Q: What does r2SCAN+D3(BJ) give for RbHgBiF6 in P312 (remark: doubtful: it includes the strain energy of another functional's geometry)?
A: The formation energy is -2.31 eV/atom.